First-principles data

formula; symmetry; method; C44 [GPa]; C55 [GPa]; C66 [GPa]; C15 [GPa]; C25 [GPa]; C35 [GPa]
Ni8GaSi2; C2/m; r2SCAN; 106; 26.8; 108; -3.9; 30.6; 10.7
C6H6OS4; Cc; r2SCAN+rVV10; 4.4; 8.3; 3.2; 0.1; 2.6; -0.7